DFT results

the reaction cyclo[C(CH3)CH2CH2CH2CH2CH2]* → cyclo[C(CH3)CH2CH2CH2CH2CH]* + H* on Mo(110)
functional: harmonic transition-state theory on optB88-vdW//rev-vdW-DF2
remark: the same calculation in rev-vdW-DF2 missed its lab check on barriers
log10 of the forward rate constant in s⁻¹ at 200 °C: 11.8
log10 of the forward rate constant in s⁻¹ at 300 °C: 12.0
log10 of the forward rate constant in s⁻¹ at 400 °C: 12.2
log10 kb (s⁻¹ per site, unit coverages) at 300 °C: 5.0

single oxygen vacancy near the interface between (100)-oriented orthorhombic HfO₂ and the amorphous SiO₂ beneath it, 0.3 Å into the orthorhombic HfO2 from interface 1, total charge +1, reaction: H in the O vacancy → the vacancy + H on a nearby anion
functional: DFT (r2SCAN)
remark: one path at one site in one model; not checked against measurements
Ea (forward): 1.27 eV
backward barrier: 0.68 eV
ΔE_rxn: 0.59 eV

transformation of CH₃C(O)OOH plus Si₂H₆ into CH₃COOH plus SiH₂(OH)(SiH₃) under aqueous conditions, purely implicit solvation in pure water, undissociated molecules at 1 M
functional: PBE0-D3(BJ)/SMD//B3LYP-D4
remark: checked against only a few measurements
ΔG of reaction (25 °C): -400.2 kJ/mol

Lu-doped monoclinic ZrO₂ (P21/c) with Lu on 12.5% of cation sites and charge-compensating vacancies on 3.12% of O sites, fully relaxed, single Zr₂₈Lu₄O₆₂ SQS
functional: HSE06 on r2SCAN+rVV10 geometries
remark: not checked against measurements
shift of the highest occupied level from its position in the polar Pca2_1 phase, using anion alignment: -0.02 eV
CBO with respect to the polar Pca21 phase, aligned at the anions: -0.24 eV

amorphous InGaZnO₄ with a low mass density of 5.24 g cm⁻³, In atom (with a share of the trapped electrons; neighbours O at 2.15, 2.26 and 2.30 Å; nearest metal In at 2.97 Å; 2.27 Å from the defect) at an O vacancy holding one H (charge -1; as H on metal; the missing O was bonded to 2 In and 2 Zn; nearest metals Zn at 2.1 Å, In at 2.2 Å, In at 2.3 Å, Zn at 2.3 Å and Ga at 3.4 Å)
functional: DFT (r2SCAN)
remark: such values missed their lab check, which had only other elements; a learned potential made the glass; it may ionize in a larger cell; metals trap two of the electrons, and in HSE06 such forms are almost never as stable as charge +1; the sign means little, as η is near 1
quadrupole coupling constant C_Q of ¹¹⁵In: 361 MHz
quadrupole asymmetry parameter η: 0.89

gas-phase dissociation Co(OMe)⁻ → Co⁻ + OCH3
functional: ωB97M-V//ωB97X-D3(BJ)
remark: not checked against measurements
ΔE_diss(0 K): 3.24 eV

the reaction SiH* → H* + Si* on Ru(0001) precovered with 11.8 F per nm², 1.02 nm² cell
functional: harmonic transition-state theory on rev-vdW-DF2
remark: this method missed its lab check on clean surfaces' barriers; an adsorbed state may be short-lived; only an estimate, as no saddle converged
log10 of the forward rate constant in s⁻¹ at 200 °C: 5.8
log10 of the forward rate constant in s⁻¹ at 300 °C: 7.1
log10 of the forward rate constant in s⁻¹ at 400 °C: 8.0

Si₃N₄(101̄0) (β phase, clean starting surface, 1.5 replacements nm⁻², each 2 N by 3 O), lateral cell area of 1.32 nm²
functional: r2SCAN+rVV10
remark: a rebuilt layer, which a real surface needn't reach
Ev of the slab's upper half relative to E_vac: -6.17 eV
E_LUMO − E_vac for the upper half of the slab: -3.20 eV